Calculated properties

crystal  symmetry  method  formation energy from the elements [eV atom⁻¹]  expt.
Zn4TiO5 (zinc titanium oxide)  #14  r2SCAN+U  -1.97  -
RuIrTaSe6 (ruthenium iridium tantalum selenide)  #12  r2SCAN+rVV10  -0.63  -
NaMg5Ni2O8 (sodium magnesium nickel oxide)  #12  r2SCAN+U  -2.38  -
orthorhombic SnWO4  -  HSEsol  -1.89  SnWO4 (phase not stated): formation enthalpy = -1163 kJ/mol (298 K)
Y6CrGe (yttrium chromium germanide)  #123  DFT-r2SCAN  -0.15  -
SnSb2Se3S  #62  r2SCAN+rVV10  -0.33  -
RuSiO5  #12  r2SCAN+rVV10  -1.78  -
BaMg3O4 (barium magnesium oxide)  #39  DFT-r2SCAN  -2.88  -